According to WC, MnFeNi₆ (P4/mmm) ((001)-plane biaxial strain: +0.8%) has a density of states within about 0.2 eV of the Fermi level of 0.732 states/eV per atom, a spin polarisation near the Fermi level of -39.46 % and a largest spin moment on one atom of 3.281 μB.
At the PBE level, BaSrNb₂O₆ (Fm3̄m) (+1.5% biaxial strain parallel to (001), zero out-of-plane strain) shows a density of states within about 0.2 eV of the Fermi level of 0.249 states/eV per atom.
At the PBEsol level, Pt3PdGe2Si2 (Pm) shows a density of states within about 0.2 eV of the Fermi level of 0.245 states/eV per atom.
According to PBE, NbAg (P4/mmm) ((001)-plane biaxial strain: -1.5%) has a density of states within about 0.2 eV of the Fermi level of 0.851 states/eV per atom and a mean Fermi velocity of 5.824 10⁵ m/s.